With GGA-PBEsol, we obtain for a neutral Mo vacancy in Mo4Cr5 (I4/mmm) (27-atom cell, Mo-rich) a defect formation enthalpy ΔH_f of 2.85 eV.
Calculations on Br2 Cl4 K2 Mn1 (101) (I4/mmm, no. 139) (film thickness 17.0 Å) with HISS yield a valence band maximum below the vacuum level of 7.68 eV.
Calculations on Nb1 O7 Sb1 Sr2 (Cm, no. 8) with GGA-PBEsol yield a ΔH_f of -2.61 eV atom⁻¹.
Calculations on Ge2 O1 Sc4 (I4/mmm, no. 139) with HSE (remark: doubtful: it includes the strain energy of another functional's geometry) yield a ΔH_f of -1.47 eV atom⁻¹.